Calculated properties

DFT (LDA) predicts that Ta3Nb4 [R3m] has a density of states within about 0.2 eV of the Fermi level of 1.455 states/eV per atom.

DFT-r2SCAN gives Sc2MnCuGa4 [Amm2] a density of states within about 0.2 eV of the Fermi level of 0.482 states/eV per atom, a spin polarisation near the Fermi level of -47.26 % and a largest spin moment on one atom of 3.196 μB.

DFT-HSE06 predicts that HfCoIn5 [P4/mmm] has a density of states within about 0.2 eV of the Fermi level of 0.380 states/eV per atom, a shear modulus (Hill average) of 34.90 GPa, a Young's modulus (Hill average) of 92.78 GPa, an elastic constant C11 of 148.2 GPa, an elastic constant C12 of 45.06 GPa and an elastic constant C13 of 72.14 GPa.

DFT-HSE06 gives Ti2TaMoRh2 [P4mm] (with the lattice vectors of Ti2TaMoCu2) a density of states within about 0.2 eV of the Fermi level of 0.653 states/eV per atom.

DFT-HSE06 predicts that Ag4Au4Al [Cm] (under biaxial strain of +1% in the (001) plane) has a density of states within about 0.2 eV of the Fermi level of 0.243 states/eV per atom, an energy relative to the unstrained cell of 1.084 meV/atom and a mean in-plane stress, positive in tension of 0.923 GPa.

TM predicts that TiHfN2 [R-3m] (at a pressure of 8 GPa) has a density of states within about 0.2 eV of the Fermi level of 0.380 states/eV per atom and a mean Fermi velocity of 6.727 10⁵ m/s.

DFT-PBEsol predicts that distrontium cuprate (Sr2CuO3) [Immm] (under biaxial strain of +1.5% in the (100) plane) has a density of states within about 0.2 eV of the Fermi level of 0.121 states/eV per atom, an energy relative to the unstrained cell of 4.866 meV/atom and a mean in-plane stress, positive in tension of 3.868 GPa.

rSCAN predicts that Nb2MoRu4Ag [P4/mmm] (under biaxial strain of -1% in the (001) plane) has a density of states within about 0.2 eV of the Fermi level of 0.818 states/eV per atom.

DFT-r2SCAN predicts that W3Ta7 [C2/m] (with the lattice vectors of Nb3Ta7) has a density of states within about 0.2 eV of the Fermi level of 0.954 states/eV per atom.

DFT-HSE06 gives MoPt3 [Pmmm] a density of states within about 0.2 eV of the Fermi level of 0.537 states/eV per atom, a mean Fermi velocity of 6.843 10⁵ m/s, a shear modulus (Hill average) of 137.7 GPa, a Young's modulus (Hill average) of 357.7 GPa, an energy relative to the Pmmn structure of 27.59 meV/atom and a Poisson's ratio (Hill average) of 0.299.

WC predicts that Ta5Nb3 [P4/mmm] has a density of states within about 0.2 eV of the Fermi level of 1.478 states/eV per atom.

DFT-HSE06 predicts that Mg3La3RuPd2 [P-62m] has a density of states within about 0.2 eV of the Fermi level of 0.567 states/eV per atom.

DFT-HSE06 predicts that BiMoN2 [R-3m] has a density of states within about 0.2 eV of the Fermi level of 0.524 states/eV per atom and a mean Fermi velocity of 5.414 10⁵ m/s.

OFR2 gives ScPt3Ge [P4mm] a density of states within about 0.2 eV of the Fermi level of 0.372 states/eV per atom.

mTASK predicts that PbGeSi [P-3m1] (under biaxial strain of +1.2% in the (0001) plane) has a density of states within about 0.2 eV of the Fermi level of 0.424 states/eV per atom.

DFT-r2SCAN gives Ta4Mo2C3 [P3m1] a density of states within about 0.2 eV of the Fermi level of 0.331 states/eV per atom.

DFT-PBEsol gives SnIn2Se2Te2 [Imm2] a density of states within about 0.2 eV of the Fermi level of 0.335 states/eV per atom.

DFT-PBEsol gives Ca2HfBiO6 [R3] ([1-100] axis strained by +3%, remaining dimensions unchanged) a density of states within about 0.2 eV of the Fermi level of 0.385 states/eV per atom, an energy relative to the unstrained cell of 8.411 meV/atom and a uniaxial stress, positive in tension of 6.711 GPa.

DFT-PBEsol gives IrCu6 [R-3m] (-1% uniaxial strain along [0001]) a density of states within about 0.2 eV of the Fermi level of 0.415 states/eV per atom, an energy relative to the unstrained cell of 1.269 meV/atom and a uniaxial stress, positive in tension of -3.097 GPa.

r2SCAN+rVV10 predicts that CsCl-type RhIn [Pm-3m] (+1.5% uniaxial strain along [111]) has a density of states within about 0.2 eV of the Fermi level of 0.583 states/eV per atom, a mean Fermi velocity of 3.901 10⁵ m/s, an energy relative to the unstrained cell of 2.266 meV/atom and a uniaxial stress, positive in tension of 2.980 GPa.

HSE12 gives NiCu6 [C2/m] (ε_[010] = +0.75%, uniaxial) a density of states within about 0.2 eV of the Fermi level of 0.240 states/eV per atom, an energy relative to the unstrained cell of 0.130 meV/atom and a uniaxial stress, positive in tension of 0.609 GPa.

DFT (LDA) gives HfPdSb [P-62m] a density of states within about 0.2 eV of the Fermi level of 0.751 states/eV per atom.

SOGGA11 predicts that Ta3HgN [Cmcm] has a density of states within about 0.2 eV of the Fermi level of 0.430 states/eV per atom.

DFT-HSE06 gives Ba2Pt3HgSn4 [P-4m2] (remark: doubtful) a density of states within about 0.2 eV of the Fermi level of 0.351 states/eV per atom.